[r²SCAN] Ni3Ir (Imm2): interband contribution to ε2 at 3 eV = 15, interband contribution to ε2 at 5 eV = 5.1
[r²SCAN] Cs2Si(OH)6 (R-3): conduction-band effective mass = 0.46 m_0
[r²SCAN] CaNiAs2 (Cmcm): unscreened plasma frequency = 4.48 eV, Fermi velocity vF (rms) = 6.49 ×10⁵ m/s, resistivity–mean free path product (ρλ) = 17.2 ×10⁻¹⁶ Ω m², minimum plasma energy ħω_p = 2.62 eV, largest principal plasma frequency = 5.77 eV, resistivity–mean free path product along the best axis = 11.8 ×10⁻¹⁶ Ω m²
[r²SCAN] Ba12Au6Al (Im-3): number of electrons per f.u. not assigned to any atom = 0.76
[r²SCAN] TaRhCu (Ama2): interband contribution to ε2 at 0.5 eV = 39, interband contribution to ε2 at 0.75 eV = 36, interband contribution to ε2 at 1 eV = 30, interband contribution to ε2 at 1.25 eV = 24, interband contribution to ε2 at 1.5 eV = 19, interband contribution to ε2 at 2 eV = 20
[r2SCAN+rVV10] Cs4ZrO4 (P21/c): 5p orbital population per Cs atom (occupied states) = 5.9, occupied Cs 5p band center relative to the valence band maximum = -7.52 eV, 4d orbital population per Zr atom (occupied states) = 2.1, occupied Zr 4d band center relative to the valence band maximum = -1.44 eV, 2p orbital population per O atom (occupied states) = 5.1, occupied O 2p band center relative to the valence band maximum = -0.81 eV
[r2SCAN+rVV10] TlAcTiS4 (P21/m): Tl-site Vzz = 3.11 ×10²¹ V/m², η of the EFG at Tl = 0.36, Ac-site Vzz = 17.9 ×10²¹ V/m², η of the EFG at Ac = 0.51, Ti-site Vzz = -3.50 ×10²¹ V/m², η of the EFG at Ti = 0.04
[r²SCAN] La2Pt3CuSn4 (P-4m2): 5d orbital population per La atom (occupied states) = 2.1, centroid of the occupied La 5d PDOS (EF = 0) = -2.35 eV, 4f orbital population per La atom (occupied states) = 0.2, centroid of the occupied La 4f PDOS (EF = 0) = -1.74 eV, 5d orbital population per Pt atom (occupied states) = 9.0, centroid of the occupied Pt 5d PDOS (EF = 0) = -3.62 eV
[r²SCAN] Ba2Rh2Ir3B4 (Fmmm): average net Bader charge per Ba atom = 1.25 e, average net Bader charge per Rh atom = -0.23 e, average net Bader charge per Ir atom = -0.65 e, average net Bader charge per B atom = -0.03 e
[r2SCAN+rVV10] C2H9N9O (P-1): VB1–VB2 splitting = 0.07 eV
[HSE06] C30H48O2 (P-1): calculated minimum direct band gap = 3.85 eV, calculated E_gap with SO coupling = 3.84 eV
[r²SCAN] Ba2CuSi2O7 (P-421m): B/G = 2.17, longitudinal acoustic velocity = 5.73 km s⁻¹, vt = 3.06 km s⁻¹, average sound speed v_avg = 3.42 km s⁻¹, characteristic Debye temperature Θ = 410 K, minimum phonon thermal conductivity = 1.1 W/(m K)
[r²SCAN] NaBaAgGeS4 (I-4): mean Na Bader volume = 10.0 Å³, mean Ag Bader volume = 23.1 Å³, mean Ba Bader volume = 27.4 Å³, mean Ge Bader volume = 12.6 Å³, mean S Bader volume = 30.6 Å³
[r²SCAN] K2PtH2F8 (P21/c): 2p orbital population per F atom (occupied states) = 5.6, occupied F 2p band center relative to the valence band maximum = -3.59 eV
[r²SCAN] Ca2Pt2O7 (Fd-3m): ΔEf = -1.59 eV atom⁻¹
[r²SCAN] V2Fe3Pt4 (C2/m): μ_0M_s = 0.56 T, spin polarization at the Fermi level = -14 %
[r²SCAN] Li6Ti2O7 (P-1): mean atomic volume = 9.2 Å³ per atom
[r²SCAN] Cu2C5NH4SBr (Pc): 2p orbital population per C atom (occupied states) = 2.6, occupied C 2p band center relative to the valence band maximum = -6.29 eV, 3p orbital population per S atom (occupied states) = 4.5, occupied S 3p band center relative to the valence band maximum = -4.73 eV, 4p orbital population per Br atom (occupied states) = 5.6, occupied Br 4p band center relative to the valence band maximum = -3.60 eV
[r2SCAN+rVV10] Ge2SiF8 (C2/m): 4s orbital population per Ge atom (occupied states) = 1.8, occupied Ge 4s band center relative to the valence band maximum = -3.46 eV, 4p orbital population per Ge atom (occupied states) = 0.9, occupied Ge 4p band center relative to the valence band maximum = -3.59 eV, 3p orbital population per Si atom (occupied states) = 0.7, occupied Si 3p band center relative to the valence band maximum = -5.84 eV
[r2SCAN+rVV10] K2NbBr4F2 (C2/m): energy above the convex hull = 0.0 meV per atom, cohesive energy = 3.93 eV atom⁻¹, density = 3.65 g/cm^3
[r²SCAN] Sr3Au8 (Immm): G = 15.3 GPa, elastic modulus = 42.5 GPa, lateral contraction ratio ν = 0.39, density = 11.4 g/cm^3, hydrostatic bulk modulus = 55.3 GPa, universal elastic anisotropy index = 0.92
[r2SCAN+rVV10] C26H32N2NiO2S4 (P-1): effective electron mass at 3° to the a direction = 4.3 m_0
[r²SCAN] Sc3Pd2Si3 (Cmcm): 3d orbital population per Sc atom (occupied states) = 1.8, centroid of the occupied Sc 3d PDOS (EF = 0) = -2.13 eV, 4d orbital population per Pd atom (occupied states) = 9.2, centroid of the occupied Pd 4d PDOS (EF = 0) = -4.15 eV, 3p orbital population per Si atom (occupied states) = 3.2, centroid of the occupied Si 3p PDOS (EF = 0) = -3.21 eV
[r²SCAN] RbSmP4O12 (C2/c): hole effective mass mh* at 5° from [001] = 5.7 m_0, mh at 5° to the (100) plane normal = 25 m_0, b-axis hole effective mass = 42 m_0